## aluminium nitride (AlN), tungsten substituting for aluminum, charge +2, spin 1/2, about Cs symmetry, nucleus: Al with 4 N at 1.85 to 1.94 Å, 3.21 Å from the atom with the most spin, mean of 2 alike
PBEsol on HSE06 geometries results
e²qQ/h of ²⁷Al: 7.27 MHz
atomic spin population (Voronoi partitioning): 0.011 electrons

## alpha-aluminum(III) oxide (R-3c, no. 167), carbon–carbon complex (C_{O}–C_{O}), charge -1, spin 1/2, about C1 symmetry, nucleus: Al with 5 O at 1.87 to 2.05 Å and 1 C at 1.92 Å, 2.76 Å from the atom with the most spin
DFT-HSE06 results
e²qQ/h of ²⁷Al: -9.92 MHz
EFG asymmetry (V_xx − V_yy)/V_zz: 0.47
atomic spin population (Voronoi partitioning): 0.048 electrons
N_s↑ − N_s↓ in the atom's PAW sphere: 0.019 electrons
spin-up minus spin-down p occupation in the atom's PAW sphere: 0.020 electrons
d-projected spin magnetization within the atom's PAW sphere: 0.006 electrons